DFT results

Calculations on an In atom (bonded to 4 O and 1 H; to 4 O without the defect; 1.95 Å from the defect) at an O vacancy holding one H (charge -1; as H on metal; the missing O was bonded to 3 In; nearest metals In at 1.7 Å, In at 1.9 Å, In at 2.2 Å, In at 3.3 Å and In at 3.7 Å) in amorphous In-Zn oxide (In:Zn = 2:1) with r²SCAN (remark: such values missed their lab check, which had only other elements; a learned potential made the glass; it may ionize in a larger cell; metals trap two of the electrons, and in HSE06 such forms are almost never as stable as charge +1) yield a quadrupole coupling C_Q of ¹¹⁵In of -248 MHz and a field-gradient asymmetry η of 0.13.

With HSE06 on r2SCAN geometries, we obtain for an In atom (bonded to 5 O; 2.68 Å from the defect) at interstitial H (charge +1; as a hydroxyl; nearest metals In at 2.7 Å, In at 2.7 Å, In at 2.8 Å, In at 2.9 Å and In at 3.0 Å) in amorphous In-Ga oxide (In:Ga = 3:1) (remark: such values missed their lab check, which had only other elements; a learned potential made the glass; includes a lasting rearrangement of the glass) a quadrupole coupling C_Q of ¹¹⁵In of 190 MHz.